Calculated properties

compound & space group & case & functional & result \\
\hline
D03 Ta$_{3}$W & - & - & EAM (force field) & volume per atom 17 Å3/atom \\
(10$\bar{1}$0)-oriented Sc$_{6}$RuGa$_{2}$ surface & P$\bar{6}$2m, hexagonal & 6.6 Å film & HSE06 & D(E) averaged from about 0.2 eV below to about 0.2 eV above E$_{F}$ 0.834 states/eV per atom \\